Within r2SCAN, one additional Ar atom incorporated in an amorphous Ru50Ta50 matrix (in one cell, at the highest saddle of the easiest endless path, with nearby atoms Ru 2.33, Ru 2.45, Ta 2.45, Ta 2.54, Ta 2.71, Ta 3.03 Å away) (remark: a learned potential made the glass; no mode is imaginary here, as the unstable one also moves the host) is found to have an Ar vib. freq. (lowest of 3, fixed host) of 144 cm⁻¹, a second-highest of the three vibrational frequencies of Ar in the frozen host of 227 cm⁻¹ and a highest of the three Ar vibrational frequencies with host atoms fixed of 313 cm⁻¹.